{"compound": "Sn2ZnPdSr", "space_group": "P4/nmm", "method": "r2SCAN", "imaginary dielectric function ε2 (interband only) at 3 eV": 12, "imaginary dielectric function ε2 (interband only) at 5 eV": 6.2}
{"compound": "YMg2Sn3", "space_group": "Cmmm", "method": "r2SCAN", "imaginary dielectric function ε2 (interband only) at 3 eV": 15, "imaginary dielectric function ε2 (interband only) at 5 eV": 5.9}
{"compound": "AgLa5Te4", "space_group": "Immm", "method": "r2SCAN+rVV10", "imaginary dielectric function ε2 (interband only) at 0.5 eV": 51, "imaginary dielectric function ε2 (interband only) at 0.75 eV": 41, "imaginary dielectric function ε2 (interband only) at 1 eV": 23, "imaginary dielectric function ε2 (interband only) at 1.25 eV": 12, "imaginary dielectric function ε2 (interband only) at 1.5 eV": 6.5, "imaginary dielectric function ε2 (interband only) at 2 eV": 3.9}
{"compound": "ZnMoV2", "space_group": "P4/mmm", "method": "r2SCAN", "imaginary dielectric function ε2 (interband only) at 0.5 eV": 33, "imaginary dielectric function ε2 (interband only) at 0.75 eV": 37, "imaginary dielectric function ε2 (interband only) at 1 eV": 61, "imaginary dielectric function ε2 (interband only) at 1.25 eV": 53, "imaginary dielectric function ε2 (interband only) at 1.5 eV": 42, "imaginary dielectric function ε2 (interband only) at 2 eV": 36}